DFT results

rhombohedral Pd3S2 in R32
functional: r2SCAN meta-GGA
r2SCAN electron-phonon resistivity at 300 K in the lowest-resistivity direction, including any SOC correction: 31.87 micro-ohm cm

tetragonal YPd7As2 in I4/mmm
functional: r2SCAN meta-GGA
r2SCAN electron-phonon resistivity at 300 K in the lowest-resistivity direction, including any SOC correction: 24.95 micro-ohm cm

LaRh2B2C in I4/mmm
functional: r2SCAN meta-GGA
r2SCAN electron-phonon resistivity at 300 K in the lowest-resistivity direction, including any SOC correction: 13.62 micro-ohm cm

rhombohedral Y5Ti3N8 in R-3m
functional: r2SCAN meta-GGA
r2SCAN electron-phonon resistivity at 300 K in the lowest-resistivity direction, including any SOC correction: 38.11 micro-ohm cm

CoAl2 in Fd-3m
functional: r2SCAN meta-GGA
r2SCAN electron-phonon resistivity at 300 K in the lowest-resistivity direction, including any SOC correction: 28.22 micro-ohm cm

hexagonal ScRh6Ge4 in P-6m2
functional: r2SCAN meta-GGA
r2SCAN electron-phonon resistivity at 300 K in the lowest-resistivity direction, including any SOC correction: 28.41 micro-ohm cm

tetragonal Li8CaCd4 in I4/mmm
functional: r2SCAN meta-GGA
r2SCAN electron-phonon resistivity at 300 K in the lowest-resistivity direction, including any SOC correction: 11.38 micro-ohm cm

rhombohedral Sc2NS in R-3m, spin-orbit: if heavy
functional: r2SCAN meta-GGA
r2SCAN electron-phonon resistivity at 300 K in the lowest-resistivity direction, including any SOC correction: 21.53 micro-ohm cm
ratio of worst-direction to best-direction resistivity in r2SCAN, after any SOC correction: 1.81
r2SCAN Ziman electron-phonon resistivity at 77 K, SOC-corrected where applicable: 1.43 micro-ohm cm
temperature coefficient of the phonon-limited resistivity at 300 K: 0.443 % per K
electron transport relaxation time τ_tr at 300 K (Drude model, r2SCAN, incl. any SOC correction): 10.3 fs
plasma frequency (r2SCAN, with any SOC correction): 4.33 eV

rock-salt YS in Fm-3m, spin-orbit: if heavy
functional: r2SCAN meta-GGA
r2SCAN electron-phonon resistivity at 300 K in the lowest-resistivity direction, including any SOC correction: 23.49 micro-ohm cm
ratio of worst-direction to best-direction resistivity in r2SCAN, after any SOC correction: 1.00
phonon-limited electrical resistivity at 77 K from the Ziman formula: 4.20 micro-ohm cm
phonon-limited TCR at 300 K (r2SCAN, including any SOC correction): 0.356 % per K
electron transport relaxation time τ_tr at 300 K (Drude model, r2SCAN, incl. any SOC correction): 4.4 fs
plasma frequency (r2SCAN, with any SOC correction): 6.89 eV

monoclinic La3CoZn in C2/m
functional: r2SCAN meta-GGA
r2SCAN electron-phonon resistivity at 300 K in the lowest-resistivity direction, including any SOC correction: 153.58 micro-ohm cm

orthorhombic Sc2SiSe in Cmcm
functional: r2SCAN meta-GGA
r2SCAN electron-phonon resistivity at 300 K in the lowest-resistivity direction, including any SOC correction: 21.33 micro-ohm cm

D0a MoNi3
functional: r2SCAN meta-GGA
r2SCAN electron-phonon resistivity at 300 K in the lowest-resistivity direction, including any SOC correction: 9.86 micro-ohm cm

NbSi in Cmcm
functional: r2SCAN meta-GGA
r2SCAN electron-phonon resistivity at 300 K in the lowest-resistivity direction, including any SOC correction: 23.97 micro-ohm cm

delta′-Ti2N
functional: r2SCAN meta-GGA
r2SCAN electron-phonon resistivity at 300 K in the lowest-resistivity direction, including any SOC correction: 35.01 micro-ohm cm

orthorhombic YNiGe2 in Cmcm
functional: r2SCAN meta-GGA
r2SCAN electron-phonon resistivity at 300 K in the lowest-resistivity direction, including any SOC correction: 21.64 micro-ohm cm

hexagonal YMgAl in P-62m
functional: r2SCAN meta-GGA
r2SCAN electron-phonon resistivity at 300 K in the lowest-resistivity direction, including any SOC correction: 20.62 micro-ohm cm

Heusler YMgZn2, spin-orbit: if heavy
functional: r2SCAN meta-GGA
r2SCAN electron-phonon resistivity at 300 K in the lowest-resistivity direction, including any SOC correction: 11.40 micro-ohm cm
ratio of worst-direction to best-direction resistivity in r2SCAN, after any SOC correction: 1.00
r2SCAN Ziman electron-phonon resistivity at 77 K, SOC-corrected where applicable: 2.03 micro-ohm cm
phonon-limited TCR at 300 K (r2SCAN, including any SOC correction): 0.355 % per K
electron transport relaxation time τ_tr at 300 K (Drude model, r2SCAN, incl. any SOC correction): 13.4 fs
plasma frequency (r2SCAN, with any SOC correction): 5.65 eV

monoclinic Sc5GeSe5 in C2/m
functional: r2SCAN meta-GGA
r2SCAN electron-phonon resistivity at 300 K in the lowest-resistivity direction, including any SOC correction: 25.48 micro-ohm cm

Zr2BC in Cmcm
functional: r2SCAN meta-GGA
r2SCAN electron-phonon resistivity at 300 K in the lowest-resistivity direction, including any SOC correction: 18.86 micro-ohm cm

orthorhombic YCoSi2 in Cmcm
functional: r2SCAN meta-GGA
r2SCAN electron-phonon resistivity at 300 K in the lowest-resistivity direction, including any SOC correction: 16.05 micro-ohm cm

orthorhombic ZnIn in Cmcm, spin-orbit: if heavy
functional: r2SCAN meta-GGA
r2SCAN electron-phonon resistivity at 300 K in the lowest-resistivity direction, including any SOC correction: 9.35 micro-ohm cm
ratio of worst-direction to best-direction resistivity in r2SCAN, after any SOC correction: 1.35
r2SCAN Ziman electron-phonon resistivity at 77 K, SOC-corrected where applicable: 2.29 micro-ohm cm
phonon-limited TCR at 300 K (r2SCAN, including any SOC correction): 0.341 % per K
Drude scattering time τ at 300 K: 6.33 fs
Drude plasma frequency calculated with r2SCAN: 8.66 eV

orthorhombic Sc5AsSe4 in Immm
functional: r2SCAN meta-GGA
r2SCAN electron-phonon resistivity at 300 K in the lowest-resistivity direction, including any SOC correction: 35.06 micro-ohm cm
phonon-limited resistivity–density product at 300 K: 182.7 μΩ cm g/cm³

La5AsS4 in I4/mmm
functional: r2SCAN meta-GGA
r2SCAN electron-phonon resistivity at 300 K in the lowest-resistivity direction, including any SOC correction: 21.53 micro-ohm cm

tetragonal Mg2NiIn8 in P4/mmm
functional: r2SCAN meta-GGA
r2SCAN electron-phonon resistivity at 300 K in the lowest-resistivity direction, including any SOC correction: 14.99 micro-ohm cm